First-principles data

crystal; space group; system; method; mean transverse strain [%]
tetragonal FePd₅Sb; #123; uniaxial strain ε = -2.25% along [110]; GGA-PBEsol; 0.728